First-principles data

P4/nmm SnO(001) on Fm-3m Rb2S(110) was studied in r2SCAN+rVV10, where its work of separation (WoS) equals 0.241 J/m^2, its shortest distance across the interface equals 3.54 Å and its interface dipole equals 0.892 eV.
body-centered cubic W(110)/m-LaVO₄(011) was studied in r2SCAN+rVV10 with HSE06 band edges (remark: this method failed a lab check: a barrier's change between two metals on one substrate), where its n-type SBH equals 0.872 eV and its p-type SBH equals 4.25 eV.
Within r2SCAN+rVV10 with HSE06 band edges, cubic CsAu(110) on a hexagonal MoSe₂(0001) substrate is found to have a VBO (CsAu − MoSe₂) of 1.10 eV and a CBO (CsAu − MoSe₂) of 0.769 eV.
M'-type GdTaO₄(010) on a monoclinic Zn₂V₂O₇(110) substrate was studied in r2SCAN+rVV10 with HSE06 band edges (remark: 4f levels left out), where its VBO (GdTaO₄ − Zn₂V₂O₇) equals -0.466 eV and its CBO (GdTaO₄ − Zn₂V₂O₇) equals 1.68 eV.
P21/c Ca3WO6(001) on C2/m AlNbO4(001) was studied in r2SCAN+rVV10 with HSE06 band edges, where its VBO (Ca₃WO₆ − AlNbO₄) equals 0.514 eV and its CBO (Ca₃WO₆ − AlNbO₄) equals 0.0179 eV.
ScTaN₂ (No. 194) was studied in r2SCAN, where its bulk modulus K equals 293 GPa.
Within r2SCAN, the Tc₃Si/a-Al₂O₃ interface (remark: a learned potential made the glass) is found to have a work function of the separated electrode of 4.25 eV and a W_sep (unrelaxed) of 1.55 J/m^2.
monoclinic AlWO₄(201̄) on a cubic CdS(110) substrate was studied in r2SCAN+rVV10 with HSE06 band edges, where its VBO (AlWO₄ − CdS) equals -1.23 eV and its CBO (AlWO₄ − CdS) equals -1.01 eV.
hexagonal MnSb(101̄1)/orthorhombic ZrSi(111) was studied in r2SCAN+rVV10, where its work of separation (WoS) equals 1.93 J/m^2, its shortest distance across the interface equals 2.32 Å and its work function difference (MnSb minus ZrSi) equals -0.717 eV.
cubic ScS(100)/trigonal ZrSe₂(0001) was studied in r2SCAN+rVV10 with HSE06 band edges (remark: this method failed a lab check: a barrier's change between two metals on one substrate), where its n-type SBH equals 0.129 eV and its p-type SBH equals 0.717 eV.
cubic BaZrO₃(110)/rhombohedral double perovskite Ba₂BiSbO₆(112̄0) was studied in r2SCAN+rVV10, where its work of separation (WoS) equals 2.40 J/m^2, its shortest distance across the interface equals 2.04 Å and its interface dipole equals -0.200 eV.
Within r2SCAN+rVV10 with HSE06 band edges, hexagonal LaSeF(101̄0) on a monoclinic HfO₂(111) substrate is found to have a VBO (LaSeF − HfO₂) of 2.33 eV and a CBO (LaSeF − HfO₂) of -0.892 eV.
the interface of Ge with Ga0.4375Al0.5625As, strained to Ga0.4375Al0.5625As (110) was studied in HSE06 with spin–orbit coupling (remark: this method failed a lab check: barrier for electrons), where its CBO (Ga0.4375Al0.5625As − Ge) equals 0.307 eV.
P-62m Pd2Si(10-10) on I41/amd GdVO4(100) was studied in r2SCAN+rVV10, where its shortest distance across the interface equals 1.71 Å and its interface dipole equals 0.223 eV.
cubic CdTe(110) on a cubic Ge(110) substrate was studied in r2SCAN+rVV10 with HSE06 band edges, where its VBO (CdTe − Ge) equals -1.17 eV and its CBO (CdTe − Ge) equals -0.545 eV. As measured, the interface of Ge with CdTe has a valence band offset of 0.85 eV (in size, amorphous Ge on cleaved CdTe, photoemission) and a conduction band offset of 0.08 eV (in size, amorphous Ge on cleaved CdTe, photoemission).
Within r2SCAN+rVV10, cubic LuNiSb(110)/cubic K₂O(110) is found to have a work of separation (WoS) of 2.08 J/m^2, a shortest distance across the interface of 2.05 Å and an interface dipole of 3.56 eV.